Computed values

compound  case  method  remark  ¹¹⁵In quadrupolar coupling constant C_Q [MHz]
amorphous multicomponent oxide with In, Ga and Zn cations in a mole ratio of 2:1:1  In atom (bonded to 5 O; 2.87 Å from the defect) at interstitial H (charge +1; as a hydroxyl; nearest metals Zn at 2.5 Å, In at 2.6 Å, In at 2.7 Å, In at 2.9 Å and In at 3.2 Å)  HSE06 on r2SCAN geometries  such values missed their lab check, which had only other elements; a learned potential made the glass  -189